Calculated properties

With PBE, we obtain for a (11-20)-oriented trigonal CdMg2O4Zn surface (No. 156) (8.4 Å film) a γ_surf of 0.9 J/m2. With SevenNet-l3i5 (machine-learned potential), we obtain for a (110)-oriented zincblende BP surface (9.6 Å film) a γ_surf of 1.6 J/m2. With SevenNet-l3i5 (machine-learned potential), we obtain for the (001) surface of rock-salt BaO (Fm-3m) (5.5 Å film) a γ_surf of 0.2 J/m2. Calculations on a (11-20)-oriented rhombohedral FeRuSe2Zr2 surface (No. 160) (4.2 Å film) with PBE (remark: doubtful) yield a γ_surf of 1.3 J/m2. With MACE-MPA-0 (machine-learned potential), we obtain for a (001)-oriented cubic GaMo4S8 surface (9.7 Å film) a γ_surf of 0.6 J/m2. With PBE, we obtain for a (110)-oriented orthorhombic In4Se3 surface (No. 58) (9.3 Å film) (remark: doubtful: it includes the strain energy of another functional's geometry) a γ_surf of 0.3 J/m2. With PBEsol, we obtain for the (110) surface of TiGeSi (Fdd2) (10.6 Å film) a γ_surf of 1.8 J/m2. With r2SCAN, we obtain for a (100)-oriented orthorhombic S4SeZn5 surface (No. 44) (3.8 Å film) a γ_surf of 0.4 J/m2.